Calculated properties

[rev-vdW-DF2 on r2SCAN+rVV10 geometries] one Re atom on free-standing graphene with a six-atom hole (one ring) whose 6 rim atoms each carry one H (remark: the same calculation in r2SCAN+rVV10 missed its lab check; a second code binds it more weakly): transition-state energy for penetration relative to the free atom = -0.23 eV
[RPBE ΔSCF on r2SCAN+rVV10 geometries] gaseous tris(dimethylamido)bismuth (Bi(NMe2)3), Bi atom (bonded to 3 N), isolated molecule (remark: its lab check passed, but lacked some of these elements): core-level Bi 4f7/2 binding-energy shift (relative to Bi bonded to 3 C in gaseous BiMe3) = 0.33 eV
[optB88-vdW//rev-vdW-DF2] Ni(iPr-amd)2 adsorbed on Al/Ni-terminated NiAl(110) precovered with 8.5 H per nm², 1.64 nm² cell, iPr-amd: N,N'-diisopropylacetamidinate (remark: the same calculation in rev-vdW-DF2 missed its lab check on clean surfaces; it binds differently on the clean surface): E_ads − E_ads(clean surface), positive if weaker = 0.90 eV
[PBEsol] strontium- and silicon-codoped wurtzite AlN, with 12.5% and 12.5% of cation sites occupied, respectively, single-domain, fully relaxed Al₃₆Sr₆Si₆N₄₈ supercell, one special quasi-random structure (remark: the same calculation in r2SCAN+rVV10 missed its lab check): d33 = 5.4 pm/V, d31 = -2.4 pm/V, d15 = -4.7 pm/V, substrate-clamped piezoelectric response d33,f along c = 3.86 pm/V
[HSE06+D3(BJ)//r2SCAN+rVV10] Mo_4 on α-cristobalite SiO₂(101) with 4.9 F/nm², before reaction with the surface (remark: the same calculation in r2SCAN+rVV10 missed its lab check; rests on an intact structure that is metastable against reacting with the surface; the flat form isn't level): energy of the heaped or upright form less the flat-lying form = -0.66 eV
[r2SCAN-D4//ωB97X-D3(BJ)] fragmentation of an isolated Al(GeH₃)Cl₂ molecule into AlCl₂⁻ and GeH₃ upon electron attachment (remark: not checked against measurements): thermochemical onset at 0 K = 0.69 eV
[r2SCAN + transition-state theory with a kT/h prefactor] normal Si-Si bond close to the Si(001)/SiO₂ interface in model 3, 1.6 Å into the Si from interface 1, total charge 0, reaction: Si-Si + H2 → Si-H + H-Si (remark: one path at one site in one model; not checked against measurements): log10 of the ZPE-corrected reverse rate constant in s⁻¹ at 125 °C = -5.9, log10 of the ZPE-corrected reverse rate constant in s⁻¹ at 400 °C = 2.0
[rev-vdW-DF2//r2SCAN+rVV10] bare Co(0001), reaction MoO2Cl2 → MoOCl2* + O* at a full inhibitor layer of (dimethylamino)trimethylsilane (bound by SiMe3(NMe2) → SiC5H14N* + ½ H2; 2.0 per nm²), 1.47 nm² cell (remark: not checked against measurements): reaction energy with the products still adsorbed, referenced to the separated reactants = -1.58 eV
[ωB97X-D3(BJ)] gas-phase reaction of Ru(CO)₃ with HCl giving the oxidative-addition product RuHCl(CO)₃: Hirshfeld charge on Ru in the product = 0.27 e
[scalar-relativistic MP2] free pair of neutral ruthenium and cesium atoms, lowest-energy state found, with respect to the isolated atoms (remark: not checked against measurements): interaction energy at a separation of 2.4 Å = -1.149 eV
[r2SCAN+rVV10//rev-vdW-DF2] CH₃O/RhSi(011) adlayer system with Si termination (MnP-type, b < a < c), A = 1.58 nm² (remark: not checked against measurements; the surface itself rearranges; may be far too high, as forms that rebuild the surface were set aside): ΔE_f per adsorbate at θ = 10.7 nm⁻² (ref. CH₄(g), H₂O(g), H₂(g)) = 0.55 eV, ΔE_f per adsorbate at θ = 11.4 nm⁻² (ref. CH₄(g), H₂O(g), H₂(g)) = 0.63 eV, ΔE_f per adsorbate at θ = 12.0 nm⁻² (ref. CH₄(g), H₂O(g), H₂(g)) = 0.86 eV
[HSE06 on r2SCAN+rVV10 geometries] P42/nmc tetragonal HfO₂, Ba on 6.25% of cation sites, compensating O vacancies on 3.12% of O sites, lattice-matched to the polar phase's (001) plane under +2% biaxial strain, own minimum-energy orientation, cation disorder from a single Hf₃₀Ba₂O₆₂ SQS (remark: not checked against measurements; the tetragonal cell is distorted, and is tetragonal only on average): calculated energy band gap (counting any defect levels) = 5.84 eV